Simulation summary

| Crystal | Symmetry | Theory | Result |
|---|---|---|---|
| Sc6OsO12 | R-3 | DFT-r2SCAN | Vzz(Sc) -5.79 ×10²¹ V/m²; EFG asymmetry parameter η at the Sc site 0.50; size of the Sc NMR quadrupolar coupling CQ 30.8 MHz; max. NQR freq. (Sc) 6.43 MHz |
| Hf3Mn2Ni | P4/mmm | DFT-r2SCAN | Vzz(Mn) 1.57 ×10²¹ V/m²; EFG asymmetry parameter η at the Mn site 0.00; size of the Mn NMR quadrupolar coupling CQ 12.5 MHz; max. NQR freq. (Mn) 3.75 MHz; Vzz(Ni) -2.76 ×10²¹ V/m²; EFG asymmetry parameter η at the Ni site 0.00 |